Formula, Symmetry, System, Theory, Remark, Ionization potential (IP) [eV]
Sn₂PtS₃Se₃, Cm, "2D form, 2 layers", optB88-vdW, doubtful, 5.94